Calculations on the reaction [C7H5O]* + Ru(tmm)(CO)3 → [C7H5O]Ru(tmm)(CO)2* + CO (Ru(tmm)(CO)3 = tricarbonyl(trimethylenemethane)ruthenium) at a full inhibitor layer of benzaldehyde (bound by benzaldehyde → C7H5O* + ½ H2; 2.5 per nm²) on bare Ru(0001) (1.57 nm² cell) with rev-vdW-DF2//r²SCAN+rVV10 (remark: not checked against measurements; an unconfirmed saddle) yield an ETS − E(separated reactants) of 1.16 eV and a barrier height measured from the adsorbed state of 1.78 eV. Calculations on the reaction [C4H10O3Si]H* + RuO4 → [C4H10O3Si]ORuO2(OH)* at a full inhibitor layer of butyltrihydroxysilane (bound by Si(nBu)(OH)3 → SiC4H11O3* + H*; 2.8 per nm²) on methylated a-SiO2 (SiOCH model) with 2.8 Si-CH3 and 1.4 OH per nm² (1.45 nm² cell) with r²SCAN+rVV10 (remark: not checked against measurements; an unconfirmed saddle; one patch of a glass that a learned potential made; the slab may have a lower form) yield an ETS − E(separated reactants) of 0.51 eV and a barrier height measured from the adsorbed state of 1.04 eV.